## orthorhombic Li$_{2}$MgGeSe$_{4}$(2 3 0) surface in Pmn2$_{1}$, no. 31
r2SCAN+rVV10 results
surface energy γ: 0.42 J m⁻²

## trigonal KLa$_{2}$Te$_{3}$(10$\bar{1}$3) surface in P$\bar{3}$m1, no. 164
r2SCAN+rVV10 results
surface energy γ: 0.49 J m⁻²

## cubic Nd$_{3}$Ni$_{6}$Si$_{2}$(1 1 0) surface in Im$\bar{3}$m, no. 229, without spin polarization
DFT-r2SCAN results
surface energy γ: 1.36 J m⁻²

## tetragonal Re$_{2}$Ga$_{3}$(1 1 0) surface in I4/mmm, no. 139
r2SCAN+rVV10 results
surface energy γ: 1.66 J m⁻²

## hexagonal KCu$_{2}$Au$_{3}$(11$\bar{2}$1) surface in P6/mmm, no. 191
r2SCAN+rVV10 results
surface energy γ: 1.05 J m⁻²

## orthorhombic Mg$_{3}$Te$_{2}$Se(1 1 0) surface in Cmc2$_{1}$, no. 36
r2SCAN+rVV10 results
surface energy γ: 0.48 J m⁻²

## orthorhombic Ag$_{2}$O$_{3}$(3 1 0) surface in Fdd2, no. 43
DFT-r2SCAN results
surface energy γ: 1.07 J m⁻²

## hexagonal Na$_{3}$As(11$\bar{2}$1) surface in P6$_{3}$cm, no. 185
r2SCAN+rVV10 results
surface energy γ: 0.49 J m⁻²

## triclinic PbHf$_{15}$O$_{32}$(1 1 1) surface in P1, no. 1
DFT-r2SCAN results
surface energy γ: 1.45 J m⁻²

## rhombohedral FeAu$_{6}$HgBi$_{4}$Sb$_{12}$(0001) surface in R$\bar{3}$, no. 148
DFT-r2SCAN results
surface energy γ: 0.53 J m⁻²

## triclinic HoWO$_{4}$Br(1 $\bar{1}$ 0) surface in P$\bar{1}$, no. 2
DFT-r2SCAN results
surface energy γ: 0.46 J m⁻²

## tetragonal Sr$_{3}$Fe$_{2}$TiO$_{8}$(1 1 0) surface in P4/mmm, no. 123
r2SCAN+U results
surface energy γ: 1.24 J m⁻²

## orthorhombic La$_{2}$RuCu$_{2}$(0 1 0) surface in Cmcm, no. 63
DFT-r2SCAN results
surface energy γ: 0.69 J m⁻²

## orthorhombic MnSiN$_{2}$(1 0 0) surface in Pna2$_{1}$, no. 33
DFT-r2SCAN results
surface energy γ: 1.95 J m⁻²

## hexagonal Sc$_{2}$Ga$_{4}$O$_{9}$(11$\bar{2}$2) surface in P6$_{3}$/mcm, no. 193, alternate slab termination
DFT-r2SCAN results
surface energy γ: 1.47 J m⁻²

## monoclinic Ca$_{7}$Mg$_{16}$BeF$_{48}$(2 0 $\bar{1}$) surface in Pm, no. 6
DFT-r2SCAN results
surface energy γ: 0.55 J m⁻²

## orthorhombic PbCdBr$_{4}$(2 1 1) surface in P2$_{1}$2$_{1}$2$_{1}$, no. 19
r2SCAN+rVV10 results
remark: perhaps lowered by a distortion
surface energy γ: 0.28 J m⁻²

## hexagonal Ti$_{2}$Al$_{3}$N(0001) surface in P6$_{3}$/mmc, no. 194
DFT-PBEsol results
surface energy γ: 0.92 J m⁻²

## Pt8Ag in P-31m, (0001) surface
DFT-r2SCAN results
surface energy γ: 1.56 J m⁻²

## hexagonal Tl$_{2}$GeO$_{3}$(11$\bar{2}$0) surface in P6$_{3}$/mmc, no. 194
DFT-r2SCAN results
surface energy γ: 0.19 J m⁻²

## double perovskite Ca$_{3}$WO$_{6}$(1 1 $\bar{1}$) surface
DFT-r2SCAN results
surface energy γ: 1.19 J m⁻²

## tetragonal CuBe$_{2}$InTe$_{4}$(1 1 0) surface in I$\bar{4}$2m, no. 121
r2SCAN+rVV10 results
surface energy γ: 0.50 J m⁻²

## Pd2Cu8AgAu13 in Cmmm, (113) surface
DFT-r2SCAN results
surface energy γ: 1.16 J m⁻²

## rhombohedral Sb$_{2}$TeSe$_{2}$(01$\bar{1}$8) surface in R3m, no. 160
r2SCAN+rVV10 results
surface energy γ: 0.33 J m⁻²